At the DFT (r2SCAN) level, Sc on Ga's site next to interstitial Be in wurtzite GaN (space group P63mc) (charge +2, Cs symmetry, local vibrational mode: the 7th highest of 7, in a phonon gap) (remark: its lab check passed, but had no case like this) shows an ω$_{harm}$ of 461 1/cm.
According to harmonic transition-state theory on optB88-vdW//rev-vdW-DF2, the reaction (CH3)2NNH2* → CH3N(CH2)NH2* + H* on Ir(111) precovered with 2.9 CH2CHCH2 per nm² (1.03 nm² cell) (remark: the same calculation in rev-vdW-DF2 missed its lab check on clean surfaces' barriers; the layer rearranges into a higher form than its reference, and a lower one may exist; any barrier to entering the layer is left out; may be too fast, as any rise to the separated fragments isn't counted) has a log10 γ (reaction probability per gas-phase collision with the surface, no blocking by the layer, 300 °C) of -1.2.